Computed values

Ni4Zr2HfP4 [Pm] was studied in DFT-r2SCAN, where its Ni–P nearest-neighbor distance equals 2.27 Å, its Hf–P nearest-neighbor distance equals 2.52 Å and its Zr–P nearest-neighbor distance equals 2.66 Å. Within DFT-r2SCAN, AcGa3(BO3)4 [R32] is found to have a B–O nearest-neighbor distance of 1.36 Å, a Ga–O nearest-neighbor distance of 1.91 Å and an Ac–O nearest-neighbor distance of 2.48 Å. Within r2SCAN+rVV10, CaSb [P-62m] is found to have a resistivity–mean free path product along the worst axis of 165 ×10⁻¹⁶ Ω m². Within DFT-r2SCAN, NbZr2Y [P4/mmm] is found to have an EFG tensor eigenvalue V_zz for Y of -6.77 ×10²¹ V/m², an EFG asymmetry parameter η at the Y site of 0.00, an EFG tensor eigenvalue V_zz for Zr of 6.29 ×10²¹ V/m², an EFG asymmetry parameter η at the Zr site of 0.00, a magnitude of the Zr quadrupole coupling constant of 26.8 MHz and a highest ν_NQR(Zr) of 8.03 MHz. NiTeSe [Pmn2_1] was studied in DFT-HSE06, where its calculated bandgap equals 0.75 eV. Within DFT-r2SCAN, BiAg2YSe4 [P2/m] is found to have a hole eff. mass (14° from [10−1]) of 0.11 mₑ, a hole eff. mass (16° from [101]) of 0.58 mₑ and a hole effective mass along [010] of 0.73 mₑ. V4CN [P21/c] was studied in DFT-r2SCAN, where its V–N nearest-neighbor distance equals 1.97 Å and its V–C nearest-neighbor distance equals 1.99 Å. Within DFT-r2SCAN, Ag3Au4Sn [I4/mmm] is found to have a bulk modulus of 115 GPa. Within DFT-r2SCAN, SnAl2Y [P4/mmm] is found to have an average QTAIM atomic volume of Y of 16.0 Å³, an average QTAIM atomic volume of Al of 20.3 Å³ and an average QTAIM atomic volume of Sn of 28.8 Å³. Within r2SCAN+rVV10, Tm2NCl3 [C2/m] is found to have a volume per atom of 21.2 Å³/atom. K3Li2F7 [P2/m] was studied in DFT-r2SCAN, where its electronic DOS at the Fermi energy equals 0.39 per eV per atom. Within DFT-HSE06, LiNpF6 [Fm-3m] is found to have a calculated bandgap of 3.44 eV. Within DFT-r2SCAN, CuNi3La4 [Pmm2] is found to have a free-carrier plasma frequency of 3.92 eV, a root-mean-square Fermi velocity of 3.91 ×10⁵ m/s, a ρ_0 × λ of 13.4 ×10⁻¹⁶ Ω m², a minimum unscreened plasma frequency of 3.06 eV, a maximum Drude plasma frequency of 4.62 eV and a product of resistivity and electron mean free path along the most favourable axis of 9.52 ×10⁻¹⁶ Ω m². Within r2SCAN shifted to the HSE06 gap, InCuRbF6 [Imma] is found to have a refractive index n along [100] at λ = 589 nm of 1.46, a refractive index along the b axis at 589 nm of 1.41 and a refractive index at 589 nm for light polarized along c of 1.41. Within r2SCAN+U, Mn2TlRb2F7 [I4/mmm] is found to have a Mn–F nearest-neighbor distance of 2.10 Å, a Rb–F nearest-neighbor distance of 2.79 Å and a Tl–F nearest-neighbor distance of 3.00 Å. Ga2AuPdSr [I-4m2] was studied in DFT-r2SCAN, where its unscreened Drude plasma energy equals 5.43 eV, its lowest unscreened intraband plasma energy over electric-field directions equals 5.15 eV, its position of the lowest plasmon resonance equals 11.49 eV, its −ε_1/ε_2 at 633 nm equals 0.97, its solar absorptance α_s (opaque) equals 29 % and its fraction of daylight transmitted by a 10-nm-thick film equals 39 %.